compound	symmetry	system	method	remark	result
Mg2Cd3ZnTe6	C222	uniaxially strained by +1% along [100]	DFT (r2SCAN)	-	hole mass (harmonic mean over directions) 0.349 m_e; energy relative to the unstrained cell 0.265 meV/atom; uniaxial stress, positive in tension 0.279 GPa
LiGaS2	P21	-	DFT-PBEsol	doubtful	hole mass (harmonic mean over directions) 0.908 m_e
SnHgZnTe3	Cm	-	DFT (r2SCAN)	-	hole mass (harmonic mean over directions) 0.552 m_e
MgZn2S2Se	P3m1	-	DFT-PBE	-	hole mass (harmonic mean over directions) 0.434 m_e